Computed values

* ordered Sn0.5Ge0.5(010) surface (No. 44), 19.7 Å film, hydrogen-capped: DFT (PBE) (remark: doubtful) work function 4.37 eV
* silicon carbide (No. 8), neutral V_{Si} center (site 5 of 5), 30-atom cell: SCAN (remark: doubtful) density of states within about 0.4 eV of the Fermi level 0.069 states/eV per atom
* Cd1 Pb1 S1 Se1(11-20) surface (No. 160), 8.2 Å film: vdW-DF-cx electron affinity 3.54 eV
* tantalum nitride (No. 194): DFT (PBEsol) energy of formation -1.15 eV/atom; vs experiment: TaN (hexagonal): formation enthalpy = -251 kJ/mol, or -1.3 eV/atom (298 K)
* ordered Ba0.5Ca0.5Ga2P2 (No. 164), neutral Ca_{i} center, 30-atom cell: r2SCAN+SOC density of states within about 0.4 eV of the Fermi level 0.186 states/eV per atom
* GaAl3As4 (P1), neutral Al vacancy (site 3 of 3), 32-atom cell, from the pure elements: DFT (LDA) (remark: doubtful: it includes the strain energy of another functional's geometry) defect formation energy 4.25 eV
* C1 N1 Zr2 (No. 166): DFT (r2SCAN) (remark: doubtful: it includes the strain energy of another functional's geometry) energy of formation -1.53 eV/atom
* Si7Ge (R3): DFT (PBE) density of states within about 0.4 eV of the Fermi level 0.125 states/eV per atom, energy of mixing from Si and Ge in the Ia-3 structure 10.69 meV/atom
* TaWMoS6, P substituting for S (next to 1 Ta and 2 W) in a sheet, 1 in 30: DFT (r2SCAN) density of states within about 0.4 eV of the Fermi level 0.300 states/eV per atom
* I4 Mo2 P4 Re1 W1 (No. 6): MACE-MPA-0 (machine-learned potential) (remark: doubtful: it includes the strain energy of another functional's geometry) energy of formation 0.05 eV/atom
* B1 S3 Sc1 (No. 119), Ge_{B} center, 1 in 5: DFT (LDA) density of states within about 0.4 eV of the Fermi level 0.125 states/eV per atom
* ordered In0.75Al0.25As0.5Sb0.5 (No. 8): DFT (PBE) theoretical band gap 0.00 eV